formula, space group, case, functional, result, expt.
wurtzite CdO, P63mc, +1% uniaxial strain along [1-100], vdW-DF, elastic strain energy 0.255 meV per atom; uniaxial stress σ (positive in tension) 0.475 GPa, -
monoclinic ordered Zr0.25Ti0.75Si, "Cm, No. 8", -, WC, volume per atom 15.4 Å3/atom, -
rhombohedral NbMo4, "R-3m, No. 166", -, DFT-PBEsol, elastic constant C33 391.8 GPa; elastic constant C44 135.8 GPa; ν_VRH 0.306; polycrystalline longitudinal elastic wave velocity vl 6.430 km s⁻¹; isotropic aggregate VS 3.402 km s⁻¹; θD from elastic constants 452.1 K, "Nb0.2Mo0.8 (alloy, bcc, Im-3m): Debye temperature = 461 K (calorimetric)"
LaSeBr, P4/nmm, -, r2SCAN+D3(BJ), min. optical phonon freq. at Γ (imag. as negative) 61.24 1/cm, -